Calculated properties

Q: What does DFT (PBEsol) give for Pt9CdIn2 (#164)?
A: The electronic density of states near the Fermi level (within about 0.4 eV) is 0.737 states/eV per atom, the VRH shear modulus G is 71.44 GPa, the VRH Young's modulus is 194.0 GPa, the maximum phonon frequency at Γ (simulation cell) is 189.3 cm^-1, the energy of mixing ΔE_mix (reference states: Pt3In and Pt3Cd, both in space group Pm-3m) is 0.324 meV per atom and the Hill-averaged Poisson ratio is 0.358.